Calculated properties

Crystal; Symmetry; Functional; Result
ordered Cs0.5K0.5TlF2; P2/m; r2SCAN shifted to the HSE06 gap; "refractive index along c* at a wavelength of 589 nm 1.77; real part of the refractive index for E ∥ b at 589 nm 1.80; a-axis refractive index at 589 nm 1.80"
MgZrMo3O12; Pna21; r2SCAN shifted to the HSE06 gap; "a-axis refractive index at 589 nm 1.90; real part of the refractive index for E ∥ b at 589 nm 1.90; refractive index along the c axis at 589 nm 1.89"
InHg2F8; C2/m; r2SCAN+rVV10 shifted to the HSE06 gap; "real part of the refractive index for E ∥ b at 589 nm 1.32; index of refraction at 19° to the a-axis for a wavelength of 589 nm 1.57; n at 589 nm along the indicatrix axis 34° from the crystallographic c axis 1.93"
V4HgCl8; C2/m; r2SCAN+U shifted to the HSE06 gap; "n at 589 nm along the indicatrix axis 5° from the crystallographic c axis 1.97; refractive index (589 nm, nearly ⊥ bc plane) 1.99; real part of the refractive index for E ∥ b at 589 nm 2.07"
GdFeON; Pca21; r2SCAN shifted to the HSE06 gap; "a-axis refractive index at 589 nm 2.99; real part of the refractive index for E ∥ b at 589 nm 2.49; refractive index along the c axis at 589 nm 2.94"
Tl3BiPu2Se6; C2/m; r2SCAN+rVV10 shifted to the HSE06 gap; "n at 589 nm along the indicatrix axis 31° from the crystallographic c axis 3.42; real part of the refractive index for E ∥ b at 589 nm 3.51; index of refraction at 13° to the a-axis for a wavelength of 589 nm 3.60"
VHg3Te2F6; C2/m; r2SCAN+U shifted to the HSE06 gap; "index of refraction at 35° to the a-axis for a wavelength of 589 nm 2.12; real part of the refractive index for E ∥ b at 589 nm 2.26; n at 589 nm along the indicatrix axis 46° from the crystallographic c axis 2.38"
CsRbZnSn; P21/m; r2SCAN shifted to the HSE06 gap; "real part of the refractive index for E ∥ b at 589 nm 3.79; n at 589 nm along the indicatrix axis 34° from the crystallographic c axis 3.24; index of refraction at 54° to the a-axis for a wavelength of 589 nm 4.49"